When hcp cobalt metal (P63/mmc) is calculated with HSEsol, the cell length a is 2.434 Å and the c-axis lattice parameter is 4.085 Å. In the lab, it shows a = 2.507, c = 4.07 Å (hcp, 298 K, average of several determinations).